First-principles data

[r2SCAN+rVV10] hexagonal Pb7F12Br2 in #174, Bi-on-Pb substitution (4-fold site), 1-in-14 replacement (remark: doubtful: the cell's symmetry or starting geometry may have kept it from a lower structure): substitution energy = 2.25 eV
[rev-vdW-DF2] hexagonal Ba5InAl5 in #187, Ga-on-Al substitution (4-fold site), 1-in-15 replacement (remark: doubtful: it includes the strain energy of another functional's geometry): substitution energy = -0.21 eV
[PET-OMat-S (machine-learned potential)] orthorhombic CsAlCl4 in #62, Te-on-Cl substitution (site 1 of 3), 1-in-32 replacement: substitution energy = 3.37 eV
[hybrid DFT (HSE06)] rhombohedral RhPd3Te6 in #146, In-on-Pd substitution (site 2 of 3), 1-in-12 replacement (remark: doubtful): substitution energy = 0.51 eV
[DFT (PBEsol)] cubic Nb6FeSn in #200, Zn-on-Fe substitution, 1-in-4 replacement: substitution energy = -0.16 eV
[LAK] rhombohedral Ag3NO3Se in #161, Br-on-Se substitution, 1-in-4 replacement (remark: doubtful: it includes the strain energy of another functional's geometry): substitution energy = 5.26 eV
[r2SCAN+SOC] HfMoGe in P31m, Zr substituting for Hf, 1 in 9 (remark: doubtful: it includes the strain energy of another functional's geometry): substitution energy = -0.12 eV
[DFT (r2SCAN)] tetragonal TiNb7 in #139, W-on-Nb substitution (site 1 of 3), 1-in-28 replacement: substitution energy = -0.08 eV
[DFT (PBEsol)] orthorhombic La2Pt4CuSi3 in #21, Ru-on-Pt substitution (site 1 of 3), 1-in-12 replacement: substitution energy = 0.42 eV
[hybrid DFT (HSE06)] hexagonal Y2RhSi3 in #194, Zr-on-Y substitution (next to 12 Si), 1-in-8 replacement (remark: doubtful: it includes the strain energy of another functional's geometry): substitution energy = 0.51 eV
[vdW-DF3-opt1] AuCu I, Sc-on-Cu substitution, 1-in-16 replacement (remark: doubtful: it includes the strain energy of another functional's geometry): substitution energy = -1.78 eV
[hybrid DFT (HSE06)] Cr3Si-type Ti3Pt, Ga-on-Ti substitution, 1-in-24 replacement: substitution energy = -0.27 eV
[hybrid DFT (HSE06)] tetragonal AgInTe2 in #122, Lu-on-Ag substitution, 1-in-8 replacement: substitution energy = -0.08 eV
[DFT (PBEsol)] orthorhombic Pt5NiAs in #47, Sn-on-As substitution, 1-in-4 replacement: substitution energy = 0.01 eV
[hybrid DFT (HSE06)] Ta3RuSe8 in Cm, I substituting for Se (site 2 of 4), 1 in 16 (remark: doubtful: it includes the strain energy of another functional's geometry): substitution energy = 0.10 eV
[hybrid DFT (HSE06)] hexagonal MgCo6P4 in #187, Sb-on-P substitution (9-fold site), 1-in-12 replacement (remark: doubtful: it includes the strain energy of another functional's geometry): substitution energy = 3.15 eV